Computed values

## bare hexagonal La2O3(0001), reaction La* + B(CH3)3(g) → [1 B in La's place]* + La(CH3)3(g) at a top La atom (originally bonded to 6 O), 1.20 nm² cell
rev-vdW-DF2//r²SCAN+rVV10 results
remark: not checked against measurements
energy of reaction for the conversion: 5.45 eV

## clean Sc2O3(111) surface of the bixbyite phase, reaction Sc* + SiCl4(g) → [1 Si in Sc's place, with 1 Cl adsorbed]* + ScCl3(g) at a top Sc atom (originally bonded to 5 O), 1.67 nm² surface cell
HSE06-D3(BJ)//r²SCAN+rVV10 results
remark: not checked against measurements
energy of reaction for the conversion: -1.03 eV

## pristine α-Al2O3(0001), reaction Al* + BBr3(g) → [1 B in Al's place]* + AlBr3(g) at a top Al atom (originally bonded to 3 O), 1.37 nm² surface cell
RPBE//r²SCAN+rVV10 results
remark: not checked against measurements
energy of reaction for the conversion: -2.23 eV

## clean Cu2O(111), reaction Cu* + BF3(g) → [1 B in Cu's place, with 2 F adsorbed]* + CuF(g) at a top Cu atom (originally bonded to 1 O), 1.24 nm² surface cell
r²SCAN+rVV10 results
remark: not checked against measurements; a state may be metastable; another spin state is close in energy; its electronic state is in doubt; the new atom lies far from the old one's site
energy of reaction for the conversion: 2.51 eV

## pristine monoclinic HfO2(-111), reaction Hf* + TiF4(g) → [1 Ti in Hf's place]* + HfF4(g) at a top Hf atom (originally bonded to 6 O), 1.31 nm² surface cell
rev-vdW-DF2//r²SCAN+rVV10 results
remark: not checked against measurements
energy of reaction for the conversion: 0.73 eV

## TiO2 (rutile, P4₂/mnm, clean (110) surface), reaction Ti* + WCl6(g) → [1 W in Ti's place, with 2 Cl adsorbed]* + TiCl4(g) at a top Ti atom (originally bonded to 5 O), 1.15 nm² surface cell
HSE06-D3(BJ)//r²SCAN+rVV10 results
remark: not checked against measurements; sensitive to the slab's thickness
energy of reaction for the conversion: -1.37 eV

## pristine monoclinic ZrO2(-111), reaction Zr* + 2 BF3(g) → [2 B in Zr's place, with 2 F adsorbed]* + ZrF4(g) at a top Zr atom (originally bonded to 6 O), 1.33 nm² surface cell
r²SCAN+rVV10 results
remark: not checked against measurements
energy of reaction for the conversion: -2.14 eV

## clean Cr2O3(01-12), reaction Cr* + TiCl4(g) → [1 Ti in Cr's place, with 1 Cl adsorbed]* + CrCl3(g) at a top Cr atom (originally bonded to 5 O), 1.32 nm² surface cell
HSE06-D3(BJ)//r²SCAN+rVV10 results
remark: not checked against measurements
energy of reaction for the conversion: -0.32 eV

## bare MgO(100), reaction Mg* + AlCl3(g) → [1 Al in Mg's place, with 1 Cl adsorbed]* + MgCl2(g) at a top Mg atom (originally bonded to 5 O), 1.41 nm² cell
ωB97M-V//r²SCAN+rVV10 results
remark: not checked against measurements
energy of reaction for the conversion: -0.74 eV

## unmodified (10-10) surface of B4-type (wurtzite) ZnO, reaction Zn* + BF3(g) → [1 B in Zn's place, with 1 F adsorbed]* + ZnF2(g) at a top Zn atom (originally bonded to 3 O), 1.34 nm² surface cell
r²SCAN+rVV10 results
remark: not checked against measurements
energy of reaction for the conversion: 0.82 eV

## clean CaO(100), reaction Ca* + WF6(g) → [1 W in Ca's place, with 4 F adsorbed]* + CaF2(g) at a top Ca atom (originally bonded to 5 O), 1.37 nm² surface cell
HSE06-D3(BJ)//r²SCAN+rVV10 results
remark: not checked against measurements
energy of reaction for the conversion: -3.84 eV

## SnO2 (rutile, P4₂/mnm, clean (110) surface), reaction Sn* + MoF6(g) → [1 Mo in Sn's place, with 2 F adsorbed]* + SnF4(g) at a top Sn atom (originally bonded to 5 O), 1.29 nm² surface cell
ωB97M-V//r²SCAN+rVV10 results
remark: not checked against measurements; sensitive to the slab's thickness
energy of reaction for the conversion: -0.78 eV